First-principles data

Task: estimate the RPBE//rev-vdW-DF2 result for SiCl3I_ads → SiCl3_ads + I_ads on silicon-terminated Mo5Si3(110).
Answer: E_TS − E(gas-phase reactant) 0.55 eV

Q: What does rev-vdW-DF2 give for the reaction Mo(PhEt)2* → Mo(cyclo[C(CHCH3)CHCHCHCHCH])(PhEt)* + H* on Mo(321) precovered with 7.8 O per nm² (1.67 nm² cell, PhEt: ethylbenzene) (remark: this method missed its lab check on clean surfaces' barriers)?
A: The E_TS − E(gas-phase reactant) is -1.94 eV.

Q: What does optB88-vdW//rev-vdW-DF2 give for the elementary step NbCl5* → NbCl4* + Cl* on NbSi2(10-12) (Si termination) with N(CH3)2 pre-adsorbed at 3.3 per nm² (1.53 nm² cell) (remark: the same calculation in rev-vdW-DF2 missed its lab check on clean surfaces' barriers; the saddle has no imaginary mode on a rigid slab; the surface itself rearranges; the layer rearranges into a higher form than its reference, and a lower one may exist; the search may have missed a lower arrangement of the layer)?
A: The E_TS − E(gas-phase reactant) is -1.39 eV and the ΔE_TS relative to the clean surface (gas-phase reference for both) is 0.80 eV.

Task: estimate the RPBE//rev-vdW-DF2 result for the dissociation step *SiH(CH3)3 → *SiH(CH3)2 + *CH3 on Cl/Ru(0001) with 5.9 Cl atoms per nm² already on the surface (1.02 nm² cell) (remark: the barrier may be too high, as the path starts above the reactants' lowest state; any barrier to entering the layer is left out; only an estimate, as no saddle converged).
Answer: E_TS − E(gas-phase reactant) 1.68 eV

Q: What does optB88-vdW//rev-vdW-DF2 give for the reaction Rh(CH2CHCH2)(CO)2* → Rh(CH2CHCH2)(CO)* + CO* on Si-terminated MnP-type RhSi(011) (axes b < a < c) precovered with 7.6 I per nm² (1.58 nm² cell) (remark: the same calculation in rev-vdW-DF2 missed its lab check on clean surfaces' barriers)?
A: The E_TS − E(gas-phase reactant) is 0.33 eV.

Q: What does r2SCAN+rVV10//rev-vdW-DF2 give for the reaction chd* → cyclo[CH2CHCHCHCHCH]* + H* on Rh(111) precovered with 1.9 (EtCp) per nm² (1.57 nm² cell, chd: 1,3-cyclohexadiene) (remark: the same calculation in rev-vdW-DF2 missed its lab check on clean surfaces' barriers; any barrier to entering the layer is left out; the slab's lower magnetic state isn't used)?
A: The E_TS − E(gas-phase reactant) is -2.06 eV.

Task: estimate the optB88-vdW//rev-vdW-DF2 result for the reaction SiH3CH3* → SiH2CH3* + H* on Si-terminated tetragonal MoSi2(112) precovered with 16.9 F per nm² (1.24 nm² cell) (remark: the same calculation in rev-vdW-DF2 missed its lab check on clean surfaces' barriers; the layer has a lower arrangement that the search missed; the surface itself rearranges; the layer rearranges into a higher form than its reference, and a lower one may exist; may include a further rebuilding of the surface; only an estimate, as no saddle converged).
Answer: E_TS − E(gas-phase reactant) 1.07 eV

Q: What does RPBE//rev-vdW-DF2 give for the reaction Si2H6* → 2 SiH3* on Ni/Si-terminated NiSi(111) precovered with 8.6 CO per nm² (1.16 nm² cell) (remark: the saddle has no imaginary mode on a rigid slab; the surface itself rearranges; the layer rearranges into a higher form than its reference, and a lower one may exist; DFT didn't follow the whole path)?
A: The E_TS − E(gas-phase reactant) is 3.35 eV.

Task: estimate the RPBE//rev-vdW-DF2 result for the reaction Al(N(CH3)2)3* → Al(N(CH3)2)2* + N(CH3)2* on Al/Sc-terminated Al3Sc(111) precovered with 2.0 (MeCp) per nm² (2.03 nm² cell) (remark: the surface itself rearranges).
Answer: E_TS − E(gas-phase reactant) 1.48 eV and ΔE_TS relative to the clean surface (gas-phase reference for both) 1.24 eV

Q: What does rev-vdW-DF2 give for the reaction CoH(PF3)4* → CoH(PF3)3* + PF3* on Co/Si-terminated CoSi(100) precovered with 2.6 PF3 per nm² (1.56 nm² cell) (remark: this method missed its lab check on clean surfaces' barriers; any barrier to entering the layer is left out; an earlier saddle may be higher)?
A: The E_TS − E(gas-phase reactant) is -0.68 eV.

Task: estimate the RPBE//rev-vdW-DF2 result for the reaction Ir(MeCp)(chd)* → Ir(chd)* + (MeCp)* on Ir(111) precovered with 5.6 CO per nm² (1.61 nm² cell, chd: 1,3-cyclohexadiene) (remark: any barrier to entering the layer is left out; DFT didn't follow the whole path).
Answer: E_TS − E(gas-phase reactant) 2.40 eV

Q: What does optB88-vdW//rev-vdW-DF2 give for the elementary step SiH4* → SiH3* + H* on NiSi2(111) (Si termination) with CO pre-adsorbed at 7.8 per nm² (1.15 nm² cell) (remark: the same calculation in rev-vdW-DF2 missed its lab check on clean surfaces' barriers; the layer has a lower arrangement that the search missed; counts from the reactant's rearranged layer; the top may be too high, as its layer is in a higher form than the reactant's; the layer is metastable; only an estimate, as no saddle converged)?
A: The E_TS − E(gas-phase reactant) is 0.28 eV.